Calculated properties

1. CrTe2I (C2/m), sheet, 2 layers: HISS theoretical band-gap energy 1.27 eV
2. Pb3SnSe4, (110)-oriented film, around 12 Å thick, {100} surface in the parent cubic setting, substitutional Ge on the outermost Sn sites: HISS theoretical band-gap energy 1.47 eV
3. Ta3NbS10 (P1): evGW0@r²SCAN theoretical band-gap energy 1.06 eV
4. NbFe2In (Fm-3m), (110) surface, 4.3 Å film: r²SCAN+SOC theoretical band-gap energy 0.00 eV
5. Zn6S5Se (C2, no. 5), (100)-oriented surface, film thickness 5.7 Å: HSE12 theoretical band-gap energy 3.69 eV
6. Ba2Pt6AlP (R-3m, no. 166): HSE theoretical band-gap energy 0.00 eV
7. chalcopyrite LiAlTe2, (110)-oriented surface, film thickness 20.2 Å: GGA-PBEsol theoretical band-gap energy 2.09 eV
8. LaAg2Sn2 (I4/mmm, no. 139), (100)-oriented surface, film thickness 4.5 Å: HSE theoretical band-gap energy 0.00 eV
9. LaMnFeSi2 (I-4m2, no. 119), (100)-oriented surface, film thickness 4.0 Å: HSEsol theoretical band-gap energy 0.00 eV
10. Ru3Ga2Al, (010)-oriented film, around 13 Å thick, {110} surface in the parent cubic setting, substitutional Ge on the outermost Ga sites: WC theoretical band-gap energy 0.00 eV
11. Zr6Al2P (P-62m, no. 189), (10-10)-oriented surface, film thickness 6.5 Å: HSE theoretical band-gap energy 0.00 eV
12. InGa4P4As (R3m): HSE theoretical band-gap energy 1.77 eV
13. Nb3SiN (Cmcm, no. 63), (110)-oriented surface, film thickness 6.3 Å: optB88-vdW theoretical band-gap energy 0.00 eV
14. Pb7S5Se2 (P-1), (100) surface, 8.2 Å film: HISS theoretical band-gap energy 1.88 eV
15. Li9Sb2As (Immm): DD-RSH-CAM theoretical band-gap energy 1.41 eV
16. AuCoS2 (P6_3/mmc, no. 194): GGA-PBEsol theoretical band-gap energy 0.16 eV
17. Pd5SnAs2 (Immm, no. 71): GGA-PBEsol theoretical band-gap energy 0.00 eV
18. KNaGe2As2 (P3m1), (11-20) surface, 7.6 Å film: LAK theoretical band-gap energy 0.68 eV
19. GeSeO (P3_1, no. 144): DD-RSH-CAM theoretical band-gap energy 3.05 eV
20. Ta4CN3 (P-6m2), (11-20) surface, 5.9 Å film: r²SCAN+SOC theoretical band-gap energy 0.00 eV
21. ScZr4Cu (P4/mmm), (110) surface, 8.9 Å film: rMS-RPBEl theoretical band-gap energy 0.00 eV
22. K2HfH6 (P-62m): evGW@r²SCAN theoretical band-gap energy 6.85 eV
23. BaSr2Fe2Si4O14 (C2, no. 5): optPBE-vdW theoretical band-gap energy 0.22 eV
24. IrAl2 (P-62m, no. 189), (10-10)-oriented surface, film thickness 6.1 Å: HSE theoretical band-gap energy 0.00 eV
25. YAuSi (P6_3mc, no. 186), (11-20)-oriented surface, film thickness 8.5 Å: optB88-vdW theoretical band-gap energy 0.00 eV
26. BaRh2GeP (I4mm, no. 107): r²SCAN+D3(BJ)-ATM+SOC theoretical band-gap energy 0.00 eV
27. HfZrPd2Ge4 (P4mm, no. 99): GGA-PBEsol theoretical band-gap energy 0.00 eV
28. Sc3NiC4 (Immm): HSE theoretical band-gap energy 0.00 eV; vs lab value: band gap = 0 eV (a metal, no gap)
29. Ca2In2Bi3 (C2/m, no. 12), (001)-oriented surface, film thickness 10.5 Å: HSE theoretical band-gap energy 0.00 eV
30. ZrTaW4 (P6_3mc, no. 186): r²SCAN theoretical band-gap energy 0.00 eV
31. Cd3ZnS2Te2 (P3m1, no. 156): HSE theoretical band-gap energy 0.96 eV
32. Ru3GeSi2 (P4/mmm, no. 123), (110)-oriented surface, film thickness 4.2 Å: LDA theoretical band-gap energy 0.00 eV